Calculated properties

Q: What does r2SCAN meta-GGA give for the (101) surface of VMo4Ge3 in I4/mcm (6.5 Å film)?
A: The surface energy is 1.96 J/m2.

Q: What does r2SCAN meta-GGA give for a neutral Y vacancy (next to 3 Hf, 12 Ni and 1 Y) in Y3HfNi8 in R3m (36-atom cell)?
A: The mean outward shift of the defect site's first shell of neighbours is -0.137 Å and the largest shift of a host atom is 0.785 Å.

Q: What does DFT (PBEsol) give for GaPtLa<sub>2</sub> in P2<sub>1</sub>/m, monoclinic?
A: The volume is 25.6 Å³/atom.

Task: estimate the PBEsol+D3 result for the (110) surface of Be2SeTe in I-42d (5.7 Å film) (remark: doubtful: it includes the strain energy of another functional's geometry).
Answer: surface energy 0.76 J/m2

Task: estimate the HSE06 hybrid DFT result for the (110) surface plane of BiLa<sub>2</sub>Te in I4<sub>1</sub>/amd, tetragonal (film thickness 9.2 Å).
Answer: density of states within about 0.2 eV of the Fermi level 0.485 states/eV per atom

Task: estimate the HSE06 hybrid DFT result for the point defect Pb<sub>Si</sub> in α-quartz SiO<sub>2</sub> (1 in every 9 substituted).
Answer: substitution energy 7.96 eV

Task: estimate the r2SCAN meta-GGA result for Y<sub>3</sub>La<sub>2</sub> in R-3m, rhombohedral.
Answer: calculated band gap 0.00 eV

Q: What does PET-OMat-S+D3(BJ) (machine-learned potential) give for the point defect Sb<sub>Hg</sub> in TlHg<sub>2</sub>AgS<sub>4</sub> in I-42m, tetragonal (1 in every 8 substituted)?
A: The substitution energy is 0.60 eV.

Q: What does PET-OMAD-S (machine-learned potential) give for the (100) surface plane of Sn<sub>2</sub>Zn<sub>2</sub>Ca in I4/mmm, tetragonal (film thickness 9.0 Å)?
A: The surface energy is 0.54 J/m2.

Task: estimate the HSE06 hybrid DFT result for BaCa2P2 in P-3m1.
Answer: calculated band gap 2.17 eV

Task: estimate the r2SCAN meta-GGA result for the point defect In<sub>Hg</sub> (site 1 of 2) in Zn<sub>4</sub>Hg<sub>2</sub>S<sub>5</sub>Se in P3m1, trigonal (1 in every 6 substituted) (remark: doubtful).
Answer: substitution energy -0.18 eV

Q: What does HSE06 hybrid DFT give for ZnAlMn<sub>2</sub> in P4/mmm, tetragonal (remark: doubtful)?
A: The volume is 15.5 Å³/atom.

Q: What does r2SCAN meta-GGA give for the (101) surface plane of In<sub>4</sub>Rh<sub>5</sub>Nb in P4/mmm, tetragonal (film thickness 11.9 Å)?
A: The mean distance to the nearest neighbour is 2.683 Å, the distance between the film's outermost nuclei is 11.68 Å and the shortest distance between two atoms is 2.489 Å.

Q: What does r2SCAN meta-GGA give for the neutral point defect Vac<sub>At</sub> in FrAt in Pm-3m, cubic (periodic cell with 32 atoms) (remark: doubtful: the moment doesn't fit the electron count, so bands are partly filled on this k-mesh)?
A: The net spin moment of the cell is 0.768 μB and the largest spin moment on one atom is 0.007 μB.

Q: What does SevenNet-0 (machine-learned potential) give for the neutral point defect Vac<sub>S</sub> (next to 2 Cr and 1 Ta) in CrTa<sub>2</sub>S<sub>6</sub> in C2/m, monoclinic (36-atom cell, μ<sub>i</sub> = μ<sub>i</sub>(pure element)) (remark: doubtful: it includes the strain energy of another functional's geometry)?
A: The formation energy is 1.85 eV.

Q: What does MACE-MPA-0+D3(BJ) (machine-learned potential) give for the neutral point defect Vac<sub>Se</sub> (site 2 of 2) in ZrSe<sub>2</sub> in P6<sub>3</sub>/mmc, hexagonal (36-atom supercell, Se-rich conditions)?
A: The formation energy is 2.48 eV.